transition-state theory on optB88-vdW//r2SCAN+rVV10 (no better than guessing on published processes) run on bare Ru(0001) versus bare amorphous Al2O3, initial uptake of bis(ethylcyclopentadienyl)ruthenium after the inhibitor (dimethylamino)trimethylsilane (100 Pa; a layer with a one-molecule gap in each cell wherever it stays, which leaves bare Al2O3 with none), precursor at 10 Pa (remark: r2SCAN+rVV10 missed its lab check on sticking probabilities; first steps on ideal surfaces, not a film's selectivity; one patch of a glass that a learned potential made; the limits are for a further step that takes 1 s or no time; this approach missed its lab check on selectivity; uptake on Ru(0001) may be too high; uptake on bare Al2O3 may be too high) finished: lower limit of log10 of the uptake rate on Ru(0001) over that on bare Al2O3 (250 °C) = 0.0, lower limit of log10 of the uptake rate on Ru(0001) over that on bare Al2O3 (350 °C) = 8.0, upper limit of log10 of the uptake rate on Ru(0001) over that on bare Al2O3 (250 °C) = 17.4, upper limit of log10 of the uptake rate on Ru(0001) over that on bare Al2O3 (350 °C) = 17.4